Simulation summary

CsW2O6 (Fd-3m, no. 227); r²SCAN; volume per atom 15.3 A^3/atom
ZrNiSi (P-62m, no. 189); r²SCAN; calculated density 6.62 g/cc; formation energy ΔE_cp relative to the most competing phases 83 meV atom⁻¹; cohesive energy 5.86 eV per atom; DOS at the Fermi level 0.53 per eV per atom
BaTiF5 (Imma); r²SCAN; highest magnetic moment on any atom 0.69 μB; magnetic polarization J 0.00 T; min(E_non-FM) − E_FM -1 meV per magnetic atom
double perovskite Ca2FeWO6; r2SCAN+U; total magnetic moment per atom 0.00 μ_B/atom